Simulation summary

We ran r2SCAN+rVV10 on Al-doped m-Hf₀.₇₅Zr₀.₂₅O₂ (P21/c), 6.25 cat% Al, with 1.56% compensating O vacancies (zero external stress, random alloy modelled by one Hf₂₃Zr₇Al₂O₆₃ SQS) and found that its ρ is 8.809 g/cc and its effective polar optical phonon frequency is 347 cm^-1. We ran DFT-PBEsol on randomly placed Hf atoms on W sites in W (space group Im-3m) (12.0 per 100 lattice sites) and found that its mass density is 19.0 g/cc and its volume change relative to the perfect crystal with the same number of lattice sites (uncertainty at least 0.5 percentage points) is 2.8 %. We ran DFT-PBEsol on randomly placed Ta atoms on Ti sites in TiSi2 (space group Fddd) (2.9 per 100 lattice sites, or 9% of the Ti sites) and found that its mass density is 4.62 g/cc and its volume change relative to the perfect crystal with the same number of lattice sites (uncertainty at least 0.5 percentage points) is 0.3 %.